Calculated properties

Task: estimate the r2SCAN result for Mn2Sb3 (space group R-3c, #167).
Answer: states at the Fermi level 0.42 per eV per atom

Task: estimate the r2SCAN result for CoGa4 (space group R-3m, #166).
Answer: states at the Fermi level 0.34 per eV per atom

Q: What does r2SCAN give for C36 TiCr2 (space group P6_3/mmc, #194)?
A: The states at the Fermi level is 0.52 per eV per atom.

Q: What does r2SCAN give for HfPd4Zn2Ga (space group P4/mmm, #123)?
A: The states at the Fermi level is 0.45 per eV per atom.

Task: estimate the r2SCAN result for CeHO (space group P4/nmm, #129).
Answer: states at the Fermi level 0.13 per eV per atom

Q: What does r2SCAN give for La8Ag2Au (space group C2/m)?
A: The states at the Fermi level is 0.93 per eV per atom.

Q: What does r2SCAN give for MgIr2Ge (space group Cmcm)?
A: The states at the Fermi level is 0.67 per eV per atom.

Task: estimate the r2SCAN+rVV10 result for KTl2Sb (space group Cmcm, #63).
Answer: states at the Fermi level 0.19 per eV per atom

Q: What does r2SCAN give for Sr2PtAuIn4 (space group Amm2, #38)?
A: The states at the Fermi level is 0.40 per eV per atom.

Q: What does r2SCAN give for Ba4SnP (space group P4/mmm, #123)?
A: The states at the Fermi level is 0.27 per eV per atom.

Q: What does r2SCAN+rVV10 give for NbSeS (space group P-6m2, #187)?
A: The states at the Fermi level is 0.46 per eV per atom.

Task: estimate the r2SCAN result for La2AgZn4Si3 (space group P-4m2, #115).
Answer: states at the Fermi level 0.24 per eV per atom

Task: estimate the r2SCAN+rVV10 result for hafnium silicon telluride (HfSiTe) (space group P4/nmm, #129).
Answer: states at the Fermi level 0.21 per eV per atom

Q: What does r2SCAN give for ScAu2Sn (space group Fm-3m, #225)?
A: The states at the Fermi level is 0.33 per eV per atom.

Q: What does r2SCAN+rVV10 give for SrIn2Bi2 (space group Cmcm, #63)?
A: The states at the Fermi level is 0.44 per eV per atom.

Task: estimate the r2SCAN result for MnZr4Se8 (space group C2/m, #12).
Answer: states at the Fermi level 0.33 per eV per atom

Task: estimate the r2SCAN result for Zr6CuAg (space group I4/mmm).
Answer: states at the Fermi level 0.61 per eV per atom

Q: What does r2SCAN give for ZnGaAl5 (space group P4/mmm, #123)?
A: The states at the Fermi level is 0.37 per eV per atom.

Q: What does r2SCAN give for Y4NiS3 (space group P2/c, #13)?
A: The states at the Fermi level is 0.40 per eV per atom.

Q: What does r2SCAN give for TiNb5 (space group Cmmm)?
A: The states at the Fermi level is 1.47 per eV per atom.

Task: estimate the r2SCAN result for LaPdAu2Zn2 (space group Cmmm, #65).
Answer: states at the Fermi level 0.51 per eV per atom

Task: estimate the r2SCAN+U result for Mg2Fe3O8 (space group C2/m, #12).
Answer: states at the Fermi level 0.17 per eV per atom

Task: estimate the r2SCAN result for Rh5Sn (space group C2/m, #12).
Answer: states at the Fermi level 1.25 per eV per atom

Q: What does r2SCAN give for Co4RhPd (space group F-43m)?
A: The states at the Fermi level is 0.91 per eV per atom.